Computed values

At the DFT code (r2SCAN) level, WS2–MoS2 alloy (20% MoS2) doped with Nb to 10^16 cm⁻³ and grown at 700 °C at anion share 1 (remark: in holes, at the solubility limit) shows a log10 of the doping limit per cm³ of 20.35.
At the VASP (PBEsol with hybrid band edges) level, GaAs, doped with 10^17 cm⁻³ Be, grown at 720 °C with anion share 0.4 and 10^−1 bar of hydrogen, annealed at 550 °C (remark: in holes, at the solubility limit) shows a log10 of the doping limit per cm³ of 19.66.